Simulation summary

When an isolated Ru adatom on Cu(111) whose top layer contains Au at a fraction of 1/4 is calculated with transition-state theory on RPBE with r2SCAN+rVV10's prefactor (remark: not checked against measurements; the added element's arrangement is assumed), the single-path hopping rate in the most favourable direction at 25 °C is 9.6e+06 s⁻¹, the single-path hopping rate in the most favourable direction at 100 °C is 1.2e+08 s⁻¹, the single-path hopping rate in the most favourable direction at 250 °C is 2.2e+09 s⁻¹ and the single-path hopping rate in the most favourable direction at 400 °C is 1.1e+10 s⁻¹.
When an O atom (bonded to 2 In and 1 Ga at 2.02 to 2.10 Å) in amorphous InGaO_x (In/Ga = 1/1) (pristine, quenched model 1) is calculated with r2SCAN with semicore states (remark: such values missed their lab check; a learned potential made the glass), the NQCC C_Q for ¹⁷O is 3.79 MHz.
When adsorbed CCHCCHCO on Rh(111) is calculated with RPBE//rev-vdW-DF2 (remark: the same calculation in rev-vdW-DF2 missed its lab check), the energy of formation from CH₄(g), H₂O(g) and H₂(g) is 7.71 eV.
We ran ωB97M-V without VV10//ωB97X-D3(BJ) on gaseous Mg(OAc)2 (name: bis(acetato)magnesium) and found that its dipole moment μ is 0.05 D.
When the band of the antisymmetric C-H stretch of CH3 bonded to N (the higher in wavenumber of 2 such; 3 modes per cell) at the reacting site before the step O-H* + O-Hf(NEtMe)3* → (O)2Hf(NEtMe)2* + HNEtMe (earlier: Hf(NEtMe)4 binds at O-H and loses NEtMe as HNEtMe) on amorphous SiO2 with 4.1 OH per nm² (1.5 nm² cell) is calculated with GGA-PBEsol (remark: not checked against measurements; one small patch, and a learned potential made the glass), the integrated IR absorption intensity per cell, polarised along the surface normal is 6.0 km/mol.
We ran scalar-relativistic CCSD(T) on a homonuclear pair of neutral strontium atoms in isolation (lowest-lying state found, central collision (b = 0), energy in the centre-of-mass frame) (remark: not checked against measurements) and found that its classical turning point at 1000 eV is 0.637 Å.
We ran DLPNO-CCSD(T)/CBS//B3LYP-D4 plus ωB97M-V/SMD solvation with no outer waters on the ligand substitution [Zn(C₂H₇NO)(H₂O)₄]²⁺ + C₂H₇NO ⇄ [Zn(C₂H₇NO)₂(H₂O)₂]²⁺ + 2 H₂O in aqueous medium (ligand, in any protonation state: ethanolamine) (remark: the same calculation in ωB97M-V/SMD missed its lab check; the method's mean absolute error on like measurements is 9.5 log units) and found that its log10 of the complex formation constant at 25 °C is 6.3.
When the reaction AsH3(g) + CH3* → AsH2* + CH4(g) (exchange with a surface group; the molecule's H atom bonds to the surface group's C atom, and the rest of the molecule stays on the surface) at a surface Ga atom at the trench's edge on β2 phase of the otherwise clean GaAs(001)-(2×4) surface (with an H-terminated As neighbour, 2.55 nm² supercell) is calculated with ωB97M-V//r2SCAN+rVV10 (remark: not checked against measurements), the pre-reaction adsorption energy, negative when bound is -0.67 eV, the overall reaction energy, from separated reactants to separated products is -0.16 eV, the E(adsorbed products) − E(separated reactants), before desorption is -0.47 eV and the desorption energy of the gaseous product is 0.30 eV.
We ran harmonic transition-state theory on RPBE//rev-vdW-DF2 on the surface reaction HBr* + O* → OH* + Br* on the Si-terminated tetragonal MoSi₂(112) surface (remark: the surface itself rearranges) and found that its log10 k_fwd (s⁻¹ per site, unit coverages) at 200 °C is 11.5, its log10 k_fwd (s⁻¹ per site, unit coverages) at 300 °C is 11.5, its log10 k_fwd (s⁻¹ per site, unit coverages) at 400 °C is 11.5 and its log10 of the reverse reaction rate per site in s⁻¹ at unit coverages and 300 °C is -4.5.
We ran r²SCAN on vacant O site in amorphous In–Ga oxide (In:Ga = 2:1) (realization no. 8 of the 180-atom cell) (remark: a learned potential made the glass; not checked against measurements; the highest saddle's energy is only estimated) and found that its activation energy for long-range migration out of the deepest trap site, charge +2 is 1.03 eV.
We ran HSE06 (relaxed in HSE06) on molecular N₂ at an interstitial site in a-Ga-Zn-O (Ga:Zn atomic ratio 5:1) (at a void-edge site hosting molecular N₂ at q = 0, neither N coordinated to a metal, E_F = E_C, N₂ gas reference) (remark: a learned potential made the glass; not checked against measurements; without dispersion; one site in one model) and found that its E^f (q = 0) is 1.34 eV.
We ran LAK + Landauer transport on the Σ51 (1 1 10)[1-10] symmetric tilt grain boundary in bcc Ta (remark: the same calculation in r2SCAN missed its lab check) and found that its area-specific resistance is 0.599 fΩ m², its mean electron reflectance is 50.3 % and its conductance per area from the Landauer formula is 0.8386 ×10¹⁵ S/m².
We ran scalar-relativistic CCSD(T) on an isolated pair of neutral Ca and Cu atoms (lowest electronic state found, head-on collision, by centre-of-mass energy) (remark: not checked against measurements) and found that its classical turning point at 1 eV is 1.919 Å, its classical turning point at 3 eV is 1.732 Å, its classical turning point at 10 eV is 1.455 Å, its classical turning point at 30 eV is 1.202 Å, its classical turning point at 100 eV is 0.932 Å and its classical turning point at 300 eV is 0.707 Å.
When the reaction Al(EtCp)Cl* → AlCl* + (EtCp)* on Al/Ni-terminated NiAl(110) is calculated with harmonic transition-state theory on r2SCAN+rVV10//rev-vdW-DF2 (remark: the same calculation in rev-vdW-DF2 missed its lab check on barriers; the saddle has no imaginary mode on a rigid slab), the log10(k_f/s⁻¹) at 200 °C is 8.0, the log10(k_f/s⁻¹) at 300 °C is 8.7, the log10(k_f/s⁻¹) at 400 °C is 9.3 and the log10 of the reverse reaction rate per site in s⁻¹ at unit coverages and 300 °C is 9.7.
When antipolar orthorhombic (Pbca) ZrO2 with Ti on 6.25% of the cation sites (clamped to the polar phase's (111) plane at +1% biaxial strain, in its own lowest orientation, one quasi-random Zr30Ti2O64 cell) is calculated with HSE06 on r2SCAN+rVV10 geometries (remark: not checked against measurements), the calculated bandgap energy (counting any defect levels) is 4.57 eV.
When the reaction I* + H* → HI(g) (recombinative desorption) at the two atoms of one dimer (Si-I and Si-H) on otherwise uncovered silicon (001) surface with 2×1 periodicity (cell cross-section 2.36 nm² parallel to the surface) is calculated with r2SCAN+rVV10, the zero-point energy correction to the reaction energy to the separated products is -0.10 eV.